DFT results

formula  symmetry  case  theory  remark  result
Co4NiCu2  R-3m  -  DFT-PBEsol  -  density of states within about 0.2 eV of the Fermi level 0.858 states/eV per atom; spin polarisation near the Fermi level -53.41 %; shear modulus (Hill average) 97.43 GPa; Young's modulus (Hill average) 254.4 GPa; elastic constant C11 394.3 GPa; elastic constant C12 156.3 GPa
VMo4(001)  C2/m  film thickness 5.3 Å  DFT-PBEsol  -  density of states within about 0.2 eV of the Fermi level 0.996 states/eV per atom
Ti3Mo5  C2/m  (010) surface, 11.2 Å film  r2SCAN+D3(BJ)-ATM  -  density of states within about 0.2 eV of the Fermi level 1.021 states/eV per atom
Y4Zn3Al  R-3m  -  DFT-HSE06  -  density of states within about 0.2 eV of the Fermi level 0.606 states/eV per atom
In2GaTe3(110)  I4/mmm  film thickness 6.1 Å  DFT (LDA)  doubtful  density of states within about 0.2 eV of the Fermi level 0.377 states/eV per atom
ZnSn4(001)  Ccce  film thickness 9.8 Å  WC  doubtful  density of states within about 0.2 eV of the Fermi level 0.387 states/eV per atom
NbTi2Sn2S10  C2/m  2D sheet, 2L  MVS  doubtful: the cells may differ in a second way, such as a distortion that only some of them made, so their differences needn't come from the stated change  density of states within about 0.2 eV of the Fermi level 0.187 states/eV per atom
La4YSe5(001)  I4/m  film thickness 9.0 Å  HSE12s  doubtful  density of states within about 0.2 eV of the Fermi level 0.402 states/eV per atom
ScGe2  Cmcm  -  DFT-HSE06  -  density of states within about 0.2 eV of the Fermi level 0.322 states/eV per atom
ordered PdIn0.75Al0.25(110)  P4/mmm  film thickness 6.6 Å  DFT-HSE06  -  density of states within about 0.2 eV of the Fermi level 0.434 states/eV per atom
BaPd4Ge4  I4/m  -  DFT-HSE06  -  density of states within about 0.2 eV of the Fermi level 0.235 states/eV per atom
Fe2CoNi3  Cmmm  -  DFT-HSE06  -  density of states within about 0.2 eV of the Fermi level 0.253 states/eV per atom; spin polarisation near the Fermi level -23.95 %; largest spin moment on one atom 3.324 μB
PtSi2(010)  Pnnm  film thickness 12.0 Å  DFT-r2SCAN  -  density of states within about 0.2 eV of the Fermi level 0.415 states/eV per atom
CaFeNiAs2  I-4m2  -  DFT (LDA)  not the ground state  density of states within about 0.2 eV of the Fermi level 0.652 states/eV per atom; spin polarisation near the Fermi level 7.92 %; largest spin moment on one atom 1.387 μB
Au2Ag2SnBi(100)  I4mm  film thickness 8.3 Å  DFT-PBEsol  -  density of states within about 0.2 eV of the Fermi level 0.439 states/eV per atom
Mn2Ge  I4/mmm  (001) surface, 12.3 Å film  v2-sregTM  -  density of states within about 0.2 eV of the Fermi level 0.507 states/eV per atom; spin polarisation near the Fermi level 15.73 %; largest spin moment on one atom 2.978 μB